*(CH3)3CNH2 → *(CH3)3CNH + *H on CH2CHCH2*-precovered Mo(110), 2.7 CH2CHCH2* nm⁻², 1.12 nm² of surface per periodic cell by rev-vdW-DF2 (remark: this method missed its lab check on clean surfaces' barriers; the barrier may be too high, as the path starts above the reactants' lowest state; any barrier to entering the layer is left out) → TS energy vs. gas-phase reactant -0.03 eV